Simulation summary

| formula | symmetry | case | functional | remark | ΔEf [eV/atom] |
|---|---|---|---|---|---|
| zinc gallium oxide (Zn3Ga2O6) | R3m, #160 | - | r²SCAN | doubtful: it includes the strain energy of another functional's geometry | -1.83 |
| BiCu2Sn | Pmmn | - | PBE | doubtful: it includes the strain energy of another functional's geometry | 0.18 |
| cadmium mercury zinc selenide (Cd2HgZnSe4) | Cm, #8 | - | PET-OMat-S (machine-learned potential) | - | -0.53 |
| TaWCo intermetallic | P3m1, #156 | - | PBE | - | 0.28 |
| InScSi2O7 | C2, #5 | - | LDA | doubtful: it includes the strain energy of another functional's geometry | -3.08 |
| PbSi3C2Ge2 | P3m1, #156 | - | PBE | - | 0.18 |
| Sr2TiPbO6 | P4/mmm | - | LDA | doubtful: it includes the strain energy of another functional's geometry | -2.69 |
| ZrWN | P3m1 | - | PW91 | doubtful: it includes the strain energy of another functional's geometry | -0.67 |
| ordered Ta0.25Nb0.75P | R-3m, #166 | - | MACE-MPA-0 (machine-learned potential) | - | -0.57 |
| titanium tungsten tantalum carbide (TiWTaC3) | C2/c, #15 | - | PBEsol | - | -0.56 |
| GeSn2S3Se3 | Cm, #8 | - | optB88-vdW | - | -0.29 |
| PtRhCo2 intermetallic | R-3m, #166 | - | LDA | doubtful: it includes the strain energy of another functional's geometry | 0.11 |
| ordered WS0.75Se1.25 | Cm, #8 | Cm order with 45% unlike pairs | r²SCAN+rVV10 | doubtful: it includes the strain energy of another functional's geometry | -0.74 |
| H3AlS3 | P212121, #19 | - | MACE-MPA-0 (machine-learned potential) | - | -0.46 |
| hafnium aluminum nitride (Hf4AlN3) | P63/mmc, #194 | - | PET-MAD-S 1.6 (machine-learned potential) | - | -1.54 |
| titanium molybdenum nitride (TiMoN2) | P-6m2, #187 | - | r²SCAN | doubtful: it includes the strain energy of another functional's geometry | -1.12 |
| ordered ZnSe0.25Te0.75 | I-42m, #121 | - | PBE | doubtful: it includes the strain energy of another functional's geometry | -0.51 |
| thortveitite-type lutetium pyrosilicate | - | - | MACE-MPA-0 (machine-learned potential) | - | -3.46 |
| potassium tantalum niobium oxide (K2TaNbO6) | P4/mmm, #123 | - | PBE | - | -2.61 |
| titanium tin molybdenum sulfide (Ti2SnMoS8) | C2/m, #12 | - | PBE | doubtful: it includes the strain energy of another functional's geometry | -0.83 |
| Ru2CoNiSi8 | Cm | - | r²SCAN | - | -0.40 |
| calcium mercury bromide (CaHgBr3) | R3c, #161 | - | PBEsol | - | -1.34 |
| strontium hafnium zirconium oxide (Sr2HfZrO6) | I4/m, #87 | - | MACE-MPA-0+D3(BJ) (machine-learned potential) | - | -3.56 |
| AlNbO4 (aluminum niobate) | P21/c, #14 | - | r²SCAN | - | -2.90 |